crystal; symmetry; case; method; remark; result
Li2MgHgAs2; P-4m2, No. 115; -; PET-OMAD-S (machine-learned potential); -; "shear modulus (Hill average) 29.40 GPa; Young's modulus (Hill average) 73.97 GPa; elastic constant C11 92.73 GPa; elastic constant C12 27.29 GPa; elastic constant C13 33.37 GPa; elastic constant C33 85.24 GPa"
AuAgCl6; P312; -; hybrid DFT (HSE06); doubtful: it includes the strain energy of another functional's geometry; energy of formation -0.13 eV per atom
Pb2Cd2S3Te; Pm, No. 6; +4.5% uniaxial strain parallel to [010]; DFT-PBEsol; -; "lowest optical phonon at the zone centre (negative if imaginary) 22.56 cm⁻¹; mean electronic relative permittivity 9.172; long-wavelength refractive index (mean over directions) 3.029"
WGaAl2; I4/mmm, No. 139; -; hybrid DFT (HSE06); without LO-TO splitting; top optical phonon 380 cm⁻¹